DFT results

MnGe<sub>2</sub>Cl<sub>6</sub> in C2/m, neutral H at an interstitial site (H<sub>i</sub>), 27-atom cell / r2SCAN-L / net spin magnetization integrated over the cell 14 μB / largest atomic spin magnetic moment 4.485 μB
Cu3Au-type Pd<sub>3</sub>Sn, Rh at the Sn position (RhSn), 1 in 8 / N12-SX (remark: doubtful) / net spin magnetization integrated over the cell 0.013 μB / largest atomic spin magnetic moment 0.004 μB